Computed values

Formula	Symmetry	Theory	E_form [eV/atom]
BrNaO2Te	No. 11	r2SCAN meta-GGA	-1.28
C10H14O4	No. 5	r2SCAN+rVV10	-0.33
CrMnFe2N	P4/mmm	r2SCAN meta-GGA	-0.14
Dy2Li3Se6Tb	No. 12	r2SCAN meta-GGA	-1.96